DD-RSH-CAM run on 2H-tungsten disulfide, manganese-for-tungsten substitution (remark: less sure for a partly filled d or f shell; a charge may not be stable; this method missed its lab check) finished: (1-/2-) thermodynamic transition level above the valence band edge = 1.50 eV, (1-/2-) thermodynamic transition level below the conduction band edge = 0.11 eV
HISS run on bixbyite In2O3 (Ia-3), Al on In's site, on the In site with 6 O neighbours at a mean 2.18 Å, net spin 1 μB at charge +1 and 0 μB at charge 0, in a metastable form at charge +1 (remark: the host itself traps this carrier about as well; this method missed its lab check) finished: (1+/0) thermodynamic transition level above the valence band edge = 0.81 eV, (1+/0) thermodynamic transition level below the conduction band edge = 2.74 eV
r²SCAN run on m-zirconia, vacancy on the zirconium sublattice, spin state with total moment 0 μB for defect charge -2 and 1 μB for defect charge -3, metastable form of the defect at charge -2 (remark: one charge is never the lowest (negative U); this method missed its lab check) finished: (2-/3-) thermodynamic transition level above the valence band edge = 0.79 eV, (2-/3-) thermodynamic transition level below the conduction band edge = 3.36 eV
HSE run on 4H-silicon carbide, gold interstitial defect, lowest formation energy configuration for each q (remark: not checked against measurements) finished: (2+/1+) thermodynamic transition level above the valence band edge = 0.55 eV, shift per unit pressure of the (+2/+1) defect level measured from the valence band edge, E_T − E_V = 3 meV/GPa, pressure coefficient of E_C − ε(+2/+1) = 0 meV/GPa
dielectric-dependent range-separated hybrid r2SCAN run on free-standing phosphorene monolayer with C at one P site (remark: depends on the cell's size; such values missed their lab check) finished: (1+/0) thermodynamic transition level above the valence band edge = 0.10 eV, (1+/0) thermodynamic transition level below the conduction band edge = 2.05 eV, vacuum-referenced (+1/0) charge transition level = -5.65 eV
G₀W₀@r2SCAN + r2SCAN relaxation energies run on rutile tin dioxide (P42/mnm, No. 136), rhenium-for-tin substitution (remark: spin-orbit coupling matters here, and is left out; less sure for a partly filled d or f shell; the host's gap may be too narrow; not converged with the cell's size; not checked against measurements) finished: (3+/2+) thermodynamic transition level above the valence band edge = 0.41 eV
DD-r2SCAN run on zinc-blende indium phosphide, vacancy on the phosphorus sublattice, M_tot = 1 μ_B at q = +2, M_tot = 0 μ_B at q = +1 (remark: one charge is never the lowest (negative U)) finished: (2+/1+) thermodynamic transition level above the valence band edge = 0.10 eV, (2+/1+) thermodynamic transition level below the conduction band edge = 1.38 eV
HSE run on zircon (ZrSiO4), erbium-for-zirconium substitution (remark: a lower state may be missing; the host's gap may be too narrow; not checked against measurements; 4f levels left out) finished: (1+/1-) thermodynamic transition level above the valence band edge = 0.40 eV, (1+/1-) thermodynamic transition level below the conduction band edge = 6.05 eV
r2SCAN+rVV10+SOC run on vacancy of W in free-standing monolayer WSSe (Janus 2H) (remark: such values missed their lab check) finished: (1+/0) thermodynamic transition level above the valence band edge = -0.28 eV, (1+/0) thermodynamic transition level below the conduction band edge = 1.86 eV, vacuum-referenced (+1/0) charge transition level = -5.70 eV, (0/1-) thermodynamic transition level above the valence band edge = 0.82 eV, (0/1-) thermodynamic transition level below the conduction band edge = 0.76 eV, vacuum-referenced (0/-1) charge transition level = -4.60 eV
HSE run on m-hafnium oxide, fluorine-for-oxygen substitution, oxygen site having 3 hafnium neighbours, mean distance 2.08 Å, excess of spin-up over spin-down worth 1 μB at charge 0 and 0 μB at charge -1 finished: (0/1-) thermodynamic transition level above the valence band edge = 5.66 eV, (0/1-) thermodynamic transition level below the conduction band edge = 0.06 eV
r²SCAN run on B4 zinc oxide, manganese-for-zinc substitution, lowest formation energy configuration for each q (remark: not checked against measurements) finished: (1+/0) thermodynamic transition level above the valence band edge = 0.58 eV, shift per unit pressure of the (+1/0) defect level measured from the valence band edge, E_T − E_V = 2 meV/GPa, pressure coefficient of E_C − ε(+1/0) = 8 meV/GPa
r2SCAN+rVV10+SOC run on vacancy V_Mo in free-standing ML 2H-MoS2 (2% tensile biaxial strain) (remark: such values missed their lab check) finished: (1+/0) thermodynamic transition level above the valence band edge = -0.32 eV, (1+/0) thermodynamic transition level below the conduction band edge = 1.60 eV, vacuum-referenced (+1/0) charge transition level = -6.33 eV, (0/1-) thermodynamic transition level above the valence band edge = 0.66 eV, (0/1-) thermodynamic transition level below the conduction band edge = 0.63 eV, vacuum-referenced (0/-1) charge transition level = -5.35 eV
r2SCAN+rVV10 run on Ga_Sn in free-standing monolayer 1T-SnS2 (remark: such values missed their lab check) finished: (1+/1-) thermodynamic transition level above the valence band edge = 0.68 eV, (1+/1-) thermodynamic transition level below the conduction band edge = 1.28 eV, vacuum-referenced (+1/-1) charge transition level = -6.44 eV
DD-RSH-CAM run on ScAl7N8 (Cm), Mo on Al's site, an ordered alloy, on the 2a site with 4 N neighbours at a mean 1.91 Å (remark: less sure for a partly filled d or f shell; a charge may not be stable) finished: (1-/2-) thermodynamic transition level above the valence band edge = 5.90 eV, (1-/2-) thermodynamic transition level below the conduction band edge = 0.12 eV
DD-r2SCAN run on β-silicon nitride, oxygen interstitial defect, M_tot = 1 μ_B at q = -1, M_tot = 0 μ_B at q = -2 (remark: one charge is never the lowest (negative U)) finished: (1-/2-) thermodynamic transition level above the valence band edge = 2.98 eV, (1-/2-) thermodynamic transition level below the conduction band edge = 3.97 eV
dielectric-dependent range-separated hybrid r2SCAN run on interstitial Te inside the layer in free-standing monolayer 2H-WTe2 (remark: a charge is only barely stable; such values missed their lab check) finished: (2+/1+) thermodynamic transition level above the valence band edge = 0.08 eV, (2+/1+) thermodynamic transition level below the conduction band edge = 1.82 eV, vacuum-referenced (+2/+1) charge transition level = -5.12 eV